We ran DD-r2SCANH with spin-orbit coupling on LiAsP₂O₇ in P2₁, #4 and found that its DD-r²SCANH Eg(min. direct) − Eg(fundamental) is 0.12 eV. We ran DD-r2SCANH with spin-orbit coupling on ZnC2PH6Cl in P21/c and found that its DD-r²SCANH Eg(min. direct) − Eg(fundamental) is 0.00 eV. When NaC₄N₃ in R3̄c, #167 is calculated with DD-r2SCANH, the DD-r²SCANH Eg(min. direct) − Eg(fundamental) is 0.15 eV. When TiNbO₃N in P1̄, #2 is calculated with DD-r2SCANH with spin-orbit coupling, the DD-r²SCANH Eg(min. direct) − Eg(fundamental) is 0.25 eV. When Sr₂LaAlO₅ in Fmmm, #69 is calculated with DD-r2SCANH with spin-orbit coupling, the DD-r²SCANH Eg(min. direct) − Eg(fundamental) is 0.08 eV. We ran DD-r2SCANH with spin-orbit coupling on Ge₃(BO₃)₂ in R3̄c, #167 and found that its DD-r²SCANH Eg(min. direct) − Eg(fundamental) is 0.09 eV. We ran DD-r2SCANH with spin-orbit coupling on CsSb₂F₇ in Fmm2, #42 and found that its DD-r²SCANH Eg(min. direct) − Eg(fundamental) is 0.13 eV. We ran DD-r2SCANH with spin-orbit coupling on Cs₃Ag₃As₂ in R3̄m, #166 and found that its DD-r²SCANH Eg(min. direct) − Eg(fundamental) is 0.17 eV. We ran DD-r2SCANH with spin-orbit coupling on Cs₂LiPS₄ in Fddd, #70 and found that its DD-r²SCANH Eg(min. direct) − Eg(fundamental) is 0.00 eV. We ran DD-r2SCANH with spin-orbit coupling on RbLiI₂ in Pna2₁, #33 and found that its DD-r²SCANH Eg(min. direct) − Eg(fundamental) is 0.00 eV. When HgAs₂O₆ in P6₃/mcm, #193 is calculated with DD-r2SCANH with spin-orbit coupling, the DD-r²SCANH Eg(min. direct) − Eg(fundamental) is 0.00 eV. When K₂NbO₃(OH) in Pm, #6 is calculated with DD-r2SCANH with spin-orbit coupling, the DD-r²SCANH Eg(min. direct) − Eg(fundamental) is 0.00 eV. We ran DD-r2SCANH with spin-orbit coupling on LaPSeS₃ in Pnnm, #58 and found that its DD-r²SCANH Eg(min. direct) − Eg(fundamental) is 0.05 eV. When CsCuS in Cmcm, #63 is calculated with DD-r2SCANH with spin-orbit coupling, the DD-r²SCANH Eg(min. direct) − Eg(fundamental) is 0.25 eV. When SrTeO₃ in Ama2, #40 is calculated with DD-r2SCANH with spin-orbit coupling, the DD-r²SCANH Eg(min. direct) − Eg(fundamental) is 0.02 eV. When Sr₂GaNbO₆ in R3̄m, #166 is calculated with DD-r2SCANH with spin-orbit coupling, the DD-r²SCANH Eg(min. direct) − Eg(fundamental) is 0.00 eV.